Computed values

compound & symmetry & case & method & result \\
\hline
cubic NiAl & No. 221 & freestanding 0.43-nm-thick (100)-oriented thin film, 3-layer slab, Al-terminated on both sides & r²SCAN & relaxed interlayer spacing d_1,2 (layers numbered from the top) 1.413 Å; relaxed interlayer spacing d_2,3 (layers numbered from the top) 1.413 Å \\
cubic Rh & No. 225 & freestanding 0.88-nm-thick (111)-oriented thin film, 4-atomic-layer-thick film & r²SCAN & relaxed interlayer spacing d_1,2 (layers numbered from the top) 2.163 Å; relaxed interlayer spacing d_2,3 (layers numbered from the top) 2.159 Å; relaxed interlayer spacing d_3,4 (layers numbered from the top) 2.163 Å \\
Mo & Im-3m & free-standing 0.95 nm thick (100) film, 6 atomic layers & r²SCAN & relaxed interlayer spacing d_1,2 (layers numbered from the top) 1.361 Å; relaxed interlayer spacing d_2,3 (layers numbered from the top) 1.667 Å; relaxed interlayer spacing d_3,4 (layers numbered from the top) 1.495 Å \\
hexagonal Ru & No. 194 & freestanding 0.64-nm-thick (0001)-oriented thin film, 3-atomic-layer-thick film & r²SCAN & relaxed interlayer spacing d_1,2 (layers numbered from the top) 2.058 Å; relaxed interlayer spacing d_2,3 (layers numbered from the top) 2.058 Å \\
cubic Cu & No. 225 & freestanding 0.72-nm-thick (100)-oriented thin film, 4 atomic layers thick, top surface covered by an ordered fluorine overlayer at 7.8 atoms nm⁻² & r²SCAN & relaxed interlayer spacing d_1,2 (layers numbered from the top) 1.776 Å; relaxed interlayer spacing d_2,3 (layers numbered from the top) 1.817 Å; relaxed interlayer spacing d_3,4 (layers numbered from the top) 1.739 Å \\